CaCoNiSi2 (I-4m2) by OFR2 => mean density of states in a window of roughly ±0.4 eV centred on EF 0.645 states/eV per atom